Calculated properties

Task: estimate the r²SCAN on r²SCAN+rVV10 geometries result for a C atom (bonded to H, O and 2 C) of intact adsorbed AlMe2(OiPr) on non-crystalline SiO₂ carrying 4.1 Si-CH₃ terminations per nm² of surface (coverage = 0.69/nm2) (remark: one small patch, and a learned potential made the glass).
Answer: Bader effective charge of carbon in the ground state 0.45 e, final-state partial charge on C from Bader analysis, including the charge of the core hole -0.60 e and Bader electrons gained by the adsorbate upon core-hole creation (overestimates the charge transfer) 0.13

Task: estimate the r²SCAN on r²SCAN+rVV10 geometries result for a C atom (bonded to 2 H, C and Zn) of intact adsorbed ZnEt2 on clean (1̄11)-oriented monoclinic HfO₂ surface (coverage = 0.76/nm2).
Answer: Bader effective charge of carbon in the ground state -0.31 e, final-state partial charge on C from Bader analysis, including the charge of the core hole -1.15 e and Bader electrons gained by the adsorbate upon core-hole creation (overestimates the charge transfer) 0.18

Task: estimate the r²SCAN on r²SCAN+rVV10 geometries result for a C atom (bonded to H and 2 C, and to 3 Mo of the surface; one of 2 alike) of intact adsorbed (benzene)(1,3-cyclohexadiene)ruthenium on bare Mo(110) surface (coverage = 0.89/nm2) (remark: partly dissociated, with a bond stretched by over 18%).
Answer: Bader effective charge of carbon in the ground state -0.37 e, final-state partial charge on C from Bader analysis, including the charge of the core hole -1.19 e, Bader electrons gained by the adsorbate upon core-hole creation (overestimates the charge transfer) 0.81 and initial-state ΔBE(C 1s) range across like atoms (max − min) 0.31 eV

Task: estimate the r²SCAN on r²SCAN+rVV10 geometries result for a C atom (bonded to 2 H, N and C; one of 4 alike) of intact adsorbed Zr(NEtMe)4 on hydroxylated α-Al₂O₃(0001) (15.3 bridging OH/nm²) (coverage = 0.73/nm2).
Answer: Bader effective charge of carbon in the ground state 0.45 e, final-state partial charge on C from Bader analysis, including the charge of the core hole -0.70 e, Bader electrons gained by the adsorbate upon core-hole creation (overestimates the charge transfer) 0.08 and initial-state ΔBE(C 1s) range across like atoms (max − min) 0.32 eV

Task: estimate the r²SCAN on r²SCAN+rVV10 geometries result for a C atom (bonded to 2 H, C and Al) of intact adsorbed AlEt3 on bare Ru(0001) surface (coverage = 0.99/nm2) (remark: partly dissociated, with a bond stretched by over 18%).
Answer: Bader effective charge of carbon in the ground state -0.60 e, final-state partial charge on C from Bader analysis, including the charge of the core hole -1.28 e and Bader electrons gained by the adsorbate upon core-hole creation (overestimates the charge transfer) 0.58

Task: estimate the r²SCAN on r²SCAN+rVV10 geometries result for a C atom (in C3H8N; bonded to 3 H and N) of the adsorbed product of the step Hf(NEtMe)4 → Hf(NEtMe)3* + NEtMe* on bare TiN (100) substrate (coverage = 0.86/nm2) (remark: the product may have lower forms; the hole is probably overscreened in this small cell).
Answer: final-state partial charge on C from Bader analysis, including the charge of the core hole -0.79 e and Bader electrons gained by the adsorbate upon core-hole creation (overestimates the charge transfer) 0.58

Task: estimate the DFT (r2SCAN) result for interstitial C next to interstitial H in 4H-SiC (space group P63mc) (4H polytype, charge -1, on the C site with 4 Si at 1.88 to 1.90 Å, atom: C with 1 C at 1.47 Å and 3 Si at 1.76 to 1.94 Å, bonded to the defect's own C).
Answer: ground-state partial charge on carbon from Bader analysis -1.98 e and change in C Bader charge relative to the perfect crystal 0.75 e

Task: estimate the r²SCAN on r²SCAN+rVV10 geometries result for a C atom (bonded to 3 H and C; one of 4 alike) of intact adsorbed Hf(OEt)4 on β-Si3N4(0001) with 6.0 NH2 and 6.0 NH per nm² (coverage 0.67 per nm²).
Answer: Bader effective charge of carbon in the ground state 0.03 e, final-state partial charge on C from Bader analysis, including the charge of the core hole -1.09 e, Bader electrons gained by the adsorbate upon core-hole creation (overestimates the charge transfer) 0.05 and initial-state ΔBE(C 1s) range across like atoms (max − min) 0.12 eV

Task: estimate the r²SCAN on r²SCAN+rVV10 geometries result for a C atom (bonded to 2 H, O and C; C-O 1.50 Å, C-C 1.50 Å) of intact adsorbed Si(OEt)4 on pristine p(2×2)-reconstructed Si(100) with buckled dimers (coverage = 0.85/nm2) (remark: at best metastable, as a reacted form is lower; less sure, as electrons probably drifted into a level that the hole pulls down).
Answer: final-state partial charge on C from Bader analysis, including the charge of the core hole -0.70 e and Bader electrons gained by the adsorbate upon core-hole creation (overestimates the charge transfer) 0.21

Q: What does r²SCAN on r²SCAN+rVV10 geometries give for a C atom (in C2H5Zn; bonded to 2 H, C and Zn) of reacted ZnEt2 (split into C2H5Zn (on Ir) and C2H5 (on Ir)) on bare Ir(111) surface (coverage = 0.98/nm2) (remark: other products may be lower)?
A: The Bader effective charge of carbon in the ground state is -0.27 e, the final-state partial charge on C from Bader analysis, including the charge of the core hole is -1.12 e and the Bader electrons gained by the adsorbate upon core-hole creation (overestimates the charge transfer) is 0.61.

Task: estimate the r²SCAN on r²SCAN+rVV10 geometries result for a C atom (bonded to H, 2 C and Mg; C-C 1.39 to 1.47 Å, C-Mg 2.56 Å) of intact adsorbed MgCp2 on amorphous InGaZnO4 with 6.9 OH per nm² (coverage 0.86 per nm²) (remark: one small patch, and a learned potential made the glass; the surface is metastable, as it has a lower form; partly dissociated, with a bond stretched by over 18%; a bond of the surface opens).
Answer: Bader effective charge of carbon in the ground state -0.16 e, final-state partial charge on C from Bader analysis, including the charge of the core hole -1.29 e and Bader electrons gained by the adsorbate upon core-hole creation (overestimates the charge transfer) 0.19

Q: What does r²SCAN on r²SCAN+rVV10 geometries give for a surface C atom (bonded to 4 C; 1.8 Å below the surface's top heavy atom; one of 8 alike) of diamond(100)-(2×1), with one H on each dimer atom?
A: The Bader effective charge of carbon in the ground state is -0.03 e and the final-state partial charge on C from Bader analysis, including the charge of the core hole is -1.04 e.